Computed values

compound & symmetry & case & functional & remark & result \\
\hline
copper germanium sulphide & Cmc2$_{1}$ & (010) surface, 9.6 Å film & r²SCAN+rVV10 & - & electron affinity χ 4.3 eV \\
ordered Sr$_{0.75}$Ca$_{0.25}$Ag & P4/mmm & neutral $\mathrm{V_{Sr}}$ center (site 1 of 3), 32-atom cell & HSE06 & - & average DOS within approximately ±0.4 eV of the Fermi level 0.604 states/eV per atom \\
Sc$_{4}$BiSb$_{2}$ & I-42d & $\mathrm{Cd_{Sb}}$ center, 1 in 8 & SevenNet-0 (machine-learned potential) & - & ΔE$_{sub}$ 1.7 eV \\
CaPdCuGa$_{2}$ & I-4m2 & - & r²SCAN-L & - & theoretical band gap 0.0 eV \\
Ni$_{2}$AlP & P2$_{1}$/c & (010) surface, 8.2 Å film & PBEsol & - & work function φ 4.7 eV \\
Zr6GaBi & Pm-3 & Y substituting for Zr, 1 in 24 & PBEsol & - & average DOS within approximately ±0.4 eV of the Fermi level 1.188 states/eV per atom \\
InGa4PSb4 & R3m & (11-20) surface, 8.6 Å film & r²SCAN+SOC & doubtful: it includes the strain energy of another functional's geometry & surface energy per unit area 0.5 J/m2 \\
Ag2C2N2TeS & Pmn21 & - & r2SCAN & - & orientationally averaged effective hole mass (harmonic average) 0.580 m_e; energy of mixing ΔE$_{mix}$ (reference states: AgCNS and AgCNTe, both in space group Pnnm) 15.33 meV per atom \\